Calculated properties

Formula, Space group, System, Theory, Remark, Result
CaAuSb, P63mc, "(11-20) surface, 4.6 Å film", rVV10, -, electron affinity χ 3.63 eV
Pt2Te, P63/mmc, -, DFT-r2SCAN, -, E_form -0.19 eV per atom
In4Al3P5Sb2, Cm, -, DD-RSH-CAM, -, theoretical largest eigenvalue gap in the neighborhood of the Fermi level 1.178 eV; theoretical gap between the highest occupied and lowest unoccupied levels 1.178 eV
WMoGe2Si2, P4/mmm, "(110) slab, 4.6 Å slab", DFT-PBEsol, -, E_surf 2.15 J/m²
Fe3C-type Pt3Si, -, "substitutional Cu on the Pt site (site 2 of 2), site fraction 1/24", DFT-r2SCAN, -, substitution energy E_sub 0.43 eV
V10Mn, C2/m, "(100) surface, 13.7 Å film", DFT-r2SCAN, -, E_surf 2.99 J/m²
BaZnGa, Pnma, "(010) surface, 7.3 Å film", DFT-PBEsol, -, work function 2.88 eV
Ni5SnAs2, Immm, "(001) slab, 16.7 Å slab", WC, -, work function 4.88 eV
CoPt2Ni, I4/mmm, "(100) slab, 3.8 Å slab", DFT-HSE06, "doubtful: the cells may be in different spin or electronic states, so their differences needn't come from the stated change", magnetic moment per atom 1.12 μB/atom
CsLiMnTe2, I-4m2, "neutral interstitial Mn, 45-atom supercell", DFT-PBEsol, not the ground state, net spin magnetisation per cell 48 μ_B; maximum site-projected spin moment 4.322 μ_B
CaZnAsCl, R-3m, "ultrathin sheet, 2-layer-thick film", r2SCAN+D4, -, theoretical electronic band gap 1.32 eV
CaPdAuGa2, P4/nmm, "(100) slab, 4.2 Å slab", r2SCAN+rVV10, -, work function 3.71 eV
MoRh4Pt4, I4/mmm, "(100) slab, 8.2 Å slab", DFT-HSE06, -, theoretical electronic band gap 0.00 eV
Sc3SiN, -, "(100)-cut slab, roughly 9 angstroms thick, using the ordered phase's crystallographic axes, outermost scandium atoms replaced by lutetium", MS0, -, density of electronic states g(E) within roughly 0.2 eV on either side of the Fermi level 0.765 states/eV per atom
TaMnCo2, Fm-3m, -, DFT-PBEsol, -, lowest optical-branch frequency at the BZ center (negative for an imaginary mode) 198.7 cm-1
Cu2HgSnTe4, I-42m, -, DFT-HSE06, -, theoretical largest eigenvalue gap in the neighborhood of the Fermi level 0.346 eV; theoretical gap between the highest occupied and lowest unoccupied levels 0.346 eV
Y2AuAg3, P4mm, "substitutional Ca on the Y site (next to 6 Ag and 4 Au), site fraction 1/8", DFT-r2SCAN, -, cell parameter a 3.729 Å; c-axis lattice parameter 9.137 Å; average distance from the dopant site to its 10 nearest neighbors 3.065 Å; relative change in mean atomic volume 0.257 %
WCo3, Pmmn, "(100) slab, 4.0 Å slab", DFT-r2SCAN, -, E_surf 2.71 J/m²
Y4AlGa3O12, P-1, -, MACE-MPA-0+D3(BJ) (machine-learned potential), -, E_form -3.11 eV per atom
Pd2AuCu3, P4/mmm, "(110) slab, 6.4 Å slab", HSE12s, -, density of electronic states g(E) within roughly 0.2 eV on either side of the Fermi level 0.211 states/eV per atom
Nb8As3P5, Cmm2, "neutral P vacancy defect (site 2 of 3), 32-atom supercell", r2SCAN+SOC, -, density of electronic states g(E) within roughly 0.4 eV on either side of the Fermi level 0.354 states/eV per atom
MoCo2Cu, I4/mmm, -, DFT-HSE06, -, compression modulus 262 GPa
scheelite scandium vanadate, -, "substitutional Pb on the vanadium site, 25% Pb-doped", DFT-r2SCAN, -, cell parameter a 4.968 Å; c-axis lattice parameter 10.63 Å; average distance from the dopant site to its 4 nearest neighbors 2.057 Å; relative change in mean atomic volume 4.939 %
Hf2MnRh, Fm-3m, "(110) slab, 9.0 Å slab", DFT-HSE06, doubtful, work function 4.10 eV
SrCuPtGe2, I-4m2, "(100) slab, 8.6 Å slab", DFT-r2SCAN, -, E_surf 0.93 J/m²
ScPd4Au3, I4/mmm, "(100) slab, 6.1 Å slab", DFT-r2SCAN, -, density of electronic states g(E) within roughly 0.2 eV on either side of the Fermi level 0.379 states/eV per atom
Y2Ru3RhSi4, P-4m2, "neutral interstitial Si, 30-site supercell, all Δμ = 0 relative to the elemental phases", DFT-r2SCAN, -, energy of formation 2.77 eV
YAlSi, P31m, -, r2SCAN-L, -, density of electronic states g(E) within roughly 0.4 eV on either side of the Fermi level 0.411 states/eV per atom
LaIrGe2, Cmcm, -, PET-OMAD-S (machine-learned potential), -, lowest optical-branch frequency at the BZ center (negative for an imaginary mode) -35.79 cm-1
IrCuO4, I41md, "neutral O vacancy (next to 1 Cu and 2 Ir), 24-atom cell, from the pure elements", DFT-r2SCAN, -, energy of formation 2.87 eV
BaSrRu2Ir2O12, C2, -, DFT-HSE06, doubtful, maximum site-projected spin moment 1.942 μ_B
Ca2AgIn, -, "(100)-cut slab, ~10 Å thick ({110} of the parent cubic lattice), outermost Ca replaced by La", DFT-HSE06, -, theoretical electronic band gap 0.00 eV